TaZrC₂ (Pmmn, no. 59) (same cell size and shape as TaNbC₂) was studied in HSE12s+SOC, where its density of states within about 0.2 eV of the Fermi level equals 0.209 states/eV per atom.
Within DFT-r2SCAN, VPt (P4/mmm) (+1% uniaxial strain along [001]) is found to have a density of states within about 0.2 eV of the Fermi level of 0.627 states/eV per atom, a mean Fermi velocity of 4.935 10⁵ m/s, an energy relative to the unstrained cell of 1.678 meV/atom and a uniaxial stress, positive in tension of 3.819 GPa.
Within DFT-r2SCAN, Ir₃Ga (P4/mmm, no. 123) is found to have a density of states within about 0.2 eV of the Fermi level of 0.776 states/eV per atom, a mean Fermi velocity of 4.637 10⁵ m/s, a Drude plasma energy (mean over directions) of 6.268 eV, a Drude plasma energy (in the basal plane) of 6.731 eV, a resistivity times mean free path, ρλ (mean over directions) of 7.399 10⁻¹⁶ Ω m² and a resistivity times mean free path, ρλ (in the basal plane) of 6.539 10⁻¹⁶ Ω m².
La₂GaAl₂Ge (P6̄m2, no. 187) ((0001) biaxial strain, ε = +0.5%) was studied in DFT-PBEsol, where its density of states within about 0.2 eV of the Fermi level equals 0.446 states/eV per atom, its energy relative to the unstrained cell equals 0.633 meV/atom and its mean in-plane stress, positive in tension equals 0.870 GPa.
A15 Nb₃Sn (Pm3̄n, no. 223) (+2% strain applied along the [111] axis) was studied in DFT-PBEsol, where its density of states within about 0.2 eV of the Fermi level equals 1.377 states/eV per atom, its energy relative to the unstrained cell equals 1.381 meV/atom and its uniaxial stress, positive in tension equals 1.343 GPa.
Within DFT-PBEsol, VRuCuZn (F-43m) is found to have a density of states within about 0.2 eV of the Fermi level of 1.042 states/eV per atom, a mean Fermi velocity of 2.724 10⁵ m/s, a spin polarisation near the Fermi level of 14.57 % and a largest spin moment on one atom of 0.467 μB.
ZrNi₂Cu₃ (P6/mmm, no. 191) was studied in DFT (LDA), where its density of states within about 0.2 eV of the Fermi level equals 0.532 states/eV per atom.
Within WC, Ir5Pt (Cmmm) (+2% biaxial strain in the (001) plane, other dimensions held) is found to have a density of states within about 0.2 eV of the Fermi level of 1.089 states/eV per atom.